DFT results

formula; symmetry; method; remark; mixing energy relative to Zr₃Ti₂Ag and Zr₃Ti₂Cu in the P4/mmm structure [meV/atom]
Zr6Ti4CuAg; I4/mmm; DFT (LDA); doubtful: it includes the strain energy of another functional's geometry; 13.29